Relaxed structures from a DFT study of these cases:
- an N dangling bond (backed by two Si) with O in place of the N near the interface of Si3N4 on the polar faces of GaN
- an N dangling bond (backed by two Si) near the interface of Si3N4 on the polar faces of GaN

They can include metastable forms and reference structures, such as a clean host or a free molecule. Learned potentials proposed many of the starting structures, and made any amorphous part.

A periodic cell (Ga75H20N145OSi50, charge +1, net moment 1 μB), relaxed in HSE06:
291
Lattice="11.4786 0 0 -0.4415 11.4701 0 -0.2932 -0.2245 23.9293" pbc="T T T"
H 7.218 10.251 0.022
N 10.169 1.201 0.452
N 9.165 4.344 0.724
N -0.04 6.534 0.718
N 6.987 1.926 0.817
N 3.851 2.686 0.843
N 6.126 4.947 0.781
N 10.531 9.583 0.821
N 4.299 11.047 0.755
N 1.684 0.392 0.855
N 0.762 3.533 0.859
N 3.04 5.745 0.901
N 5.253 8.043 0.905
N 2.139 8.803 0.856
N 8.291 7.319 0.964
N 7.411 10.364 1.006
Ga 8.728 2.448 1.28
Ga 9.231 10.928 1.317
Ga 0.41 1.645 1.371
Ga 5.695 3.135 1.435
Ga 4.737 6.231 1.438
Ga 1.758 6.984 1.423
Ga 10.109 7.811 1.438
Ga 0.828 10.143 1.408
Ga 6.525 0.231 1.456
Ga 3.372 0.865 1.452
Ga 2.582 4.048 1.49
Ga 10.927 4.794 1.498
Ga 7.839 5.523 1.494
Ga 3.893 9.299 1.486
Ga 6.983 8.582 1.578
N 0.35 1.711 3.347
N 8.787 2.471 3.289
N 9.21 10.91 3.301
N 6.524 0.164 3.405
N 3.471 0.919 3.402
N 5.65 3.233 3.385
N 2.563 3.969 3.427
N 10.953 4.784 3.401
N 7.867 5.518 3.407
N 4.807 6.288 3.401
N 1.68 7.056 3.393
N 10.088 7.82 3.375
N 3.897 9.336 3.408
N 0.805 10.095 3.381
N 6.99 8.585 3.478
Ga 1.678 0.422 3.992
Ga 10.086 1.205 4
Ga 7.004 1.962 3.972
Ga 3.896 2.702 4.039
Ga 0.799 3.471 4.027
Ga 9.194 4.23 4.019
Ga 6.092 5.002 4.04
Ga 3.017 5.774 4.004
Ga -0.066 6.566 4.05
Ga 8.331 7.307 4.049
Ga 2.113 8.836 4.036
Ga 10.521 9.627 4
Ga 7.449 10.4 4.015
Ga 5.215 8.059 4.066
Ga 4.335 11.126 4.058
N 6.999 1.965 5.94
N 1.683 0.439 5.964
N 10.085 1.204 5.964
N 3.897 2.721 5.987
N 0.804 3.488 5.976
N 9.201 4.253 5.962
N 6.105 5.013 5.977
N 3.015 5.783 5.964
N -0.077 6.561 5.99
N 8.328 7.324 5.983
N 5.216 8.076 5.999
N 2.123 8.856 5.982
N 10.519 9.631 5.955
N 7.445 10.395 5.966
N 4.336 11.138 6.001
Ga 6.551 0.188 6.603
Ga 3.44 0.945 6.622
Ga 0.373 1.709 6.629
Ga 8.754 2.469 6.596
Ga 5.667 3.223 6.599
Ga 2.572 4.002 6.609
Ga 10.971 4.766 6.605
Ga 7.872 5.533 6.582
Ga 4.776 6.282 6.608
Ga 1.705 7.066 6.601
Ga 10.091 7.86 6.611
Ga 6.991 8.609 6.585
Ga 3.887 9.353 6.617
Ga 0.802 10.135 6.623
Ga 9.205 10.895 6.617
N 8.75 2.486 8.547
N 7.87 5.556 8.517
N 1.71 7.077 8.542
N 6.987 8.619 8.528
N 6.541 0.185 8.566
N 3.441 0.956 8.577
N 0.382 1.717 8.6
N 5.662 3.228 8.551
N 2.573 4.008 8.566
N 10.984 4.779 8.556
N 4.783 6.28 8.555
N 10.098 7.895 8.56
N 3.888 9.347 8.557
N 0.81 10.141 8.594
N 9.204 10.902 8.576
Ga 9.196 4.29 9.129
Ga -0.063 6.593 9.134
Ga 8.323 7.347 9.123
Ga 5.229 8.072 9.143
Ga 10.08 1.22 9.192
Ga 6.986 1.969 9.189
Ga 3.893 2.739 9.212
Ga 0.828 3.504 9.236
Ga 6.119 5.008 9.162
Ga 3.008 5.792 9.196
Ga 2.128 8.851 9.21
Ga 7.435 10.388 9.189
Ga 4.313 11.133 9.172
Ga 1.702 0.437 9.275
Ga 10.538 9.672 9.273
N 8.331 7.378 11.041
N 10.058 1.246 11.131
N 9.19 4.34 11.055
N 6.132 4.984 11.118
N 3.002 5.805 11.144
N -0.069 6.638 11.056
N 5.244 8.043 11.084
N 4.275 11.092 11.11
N 6.988 1.961 11.161
N 3.896 2.753 11.168
N 0.825 3.529 11.235
N 2.142 8.835 11.168
N 7.423 10.391 11.163
N 1.716 0.436 11.257
N 10.547 9.745 11.304
Ga 10.955 4.866 11.633
Ga 6.471 0.156 11.706
Ga 8.769 2.564 11.692
Ga 7.864 5.622 11.709
Ga 4.791 6.251 11.707
Ga 10.078 7.903 11.713
Ga 6.991 8.586 11.711
Ga 3.927 9.283 11.725
Ga 0.347 1.715 11.837
Ga 5.662 3.218 11.768
Ga 1.669 7.056 11.793
Ga 9.126 11.003 11.845
Ga 3.49 0.963 11.853
Ga 2.605 4.051 11.897
Ga 0.918 10.113 11.967
H 3.783 1.134 13.444
H 0.193 1.521 13.382
N 6.102 0.008 13.543
N 8.944 2.959 13.547
N 10.787 5.211 13.565
N 8.074 5.778 13.63
N 5.003 6.104 13.614
N 9.976 7.835 13.614
N 6.973 8.281 13.617
N 1.387 7.164 13.718
N 4.055 8.691 13.734
N 2.96 4.264 13.776
N 9.028 0.015 13.92
N 5.579 3.144 13.884
N 1.553 9.862 13.915
H -0.022 4.554 13.989
H 6.551 3.394 14.092
Si 9.151 4.58 14.063
Si 8.394 7.411 14.147
H 4.273 9.631 14.096
Si -0.235 6.851 14.215
Si 5.484 7.608 14.198
H 0.411 2.674 14.428
Si 4.551 4.648 14.359
Si 2.363 8.389 14.428
H 9.323 10.992 14.472
Si 5.601 1.345 14.561
Si 6.969 11.186 14.593
Si 8.832 1.721 14.7
N 0.534 3.408 15.131
Si 2.17 3.887 15.22
Si 0.88 10.674 15.186
N 7.255 1.373 15.274
N 1.513 0.876 15.472
N 9.197 4.34 15.736
N 10.669 10.683 15.66
N 4.672 0.502 15.902
N 10.08 1.849 15.914
N 3.384 2.774 15.85
N 5.686 7.637 15.937
N 8.474 7.832 15.873
N 6.628 10.18 15.907
N -0.411 6.772 15.957
N 4.705 4.876 16.114
N 2.786 8.144 16.13
Si 10.595 3.464 16.156
Si -0.101 0.841 16.273
Si 3.017 1.213 16.273
H 9.032 5.139 16.328
N 1.951 5.25 16.315
Si 7.051 8.594 16.436
Si 4.339 8.001 16.843
N 1.307 10.154 16.82
Si 9.841 7.593 16.883
Si 5.346 10.928 16.88
H 6.438 2.099 17.046
Si 4.547 3.364 16.992
Si 0.479 5.708 17.029
Si 3.402 5.377 17.166
Si -0.338 10.235 17.273
Si 2.578 9.37 17.468
N 4.307 9.644 17.45
N 11.086 4.211 17.591
N 5.713 2.383 17.711
N 2.563 1.409 17.916
H 6.948 6.075 17.896
N 10.389 8.909 17.933
N -0.13 0.336 17.99
N 3.767 6.786 18.146
N 7.139 8.791 18.145
N 6.904 0.149 18.159
N 3.506 4.041 18.213
N 9.536 6.486 18.154
H 2.002 0.678 18.325
N 0.751 6.717 18.411
H 8.861 2.178 18.658
Si 8.073 6.01 18.852
Si 7.425 10.386 18.868
Si 2.701 2.757 18.962
Si 5.933 1.294 19.133
Si 10.168 3.908 19.085
Si 2.212 7.203 19.109
N 2.232 8.93 19.147
N 9.74 2.229 19.166
Si 10.43 0.686 19.448
N 8.461 4.443 19.396
Si 10.788 6.545 19.351
N 9.045 10.656 19.5
Si 10.211 9.308 19.633
Si 6.611 8.145 19.713
N 5.035 -0.069 19.928
N 1.391 3.097 20.046
Si 4.388 6.244 19.975
N 3.92 2.272 20.054
N -0.412 5.037 20.065
N 5.498 4.897 20.18
N 5.006 7.883 20.241
N 2.607 5.992 20.305
N 7.671 6.937 20.256
N 6.699 9.772 20.309
N 6.469 2.47 20.351
N 10.139 7.745 20.422
N 2.193 0.324 20.497
Si 7.205 4.008 20.465
N 0.079 9.901 20.486
Si 1.796 10.033 20.503
Si 1.198 4.755 20.71
Si 3.824 0.724 20.778
Si 4.966 3.337 20.759
Si 4.86 9.771 20.783
Si 1.186 1.607 21.079
H -0.271 10.655 21.087
N 11.052 0.926 21.157
Si 8.806 7.369 21.543
N 3.209 9.859 21.596
Si 7.328 10.104 21.918
N 8.414 0.288 22.135
N 7.367 4.247 22.198
O 0.185 7.596 22.159
N 8.289 8.768 22.306
N 4.535 3.614 22.397
N 0.757 4.908 22.398
N 9.487 5.965 22.441
N 5.58 10.147 22.385
H 7.609 0.83 22.467
N 4.105 0.922 22.457
Si 9.852 1.244 22.529
N 10.149 3.024 22.537
N 1.708 2.325 22.561
H 5.518 6.078 22.574
Si 8.957 4.337 22.892
Si -0.303 6.238 22.869
Si 4.084 10.806 22.941
Si 5.802 4.68 22.972
Si 3.45 2.383 23.058
Si 0.403 3.377 23.069
H 10.209 9.295 23.731
H 5.003 7.861 23.817
H 1.848 8.565 23.765
H 7.971 7.219 23.883
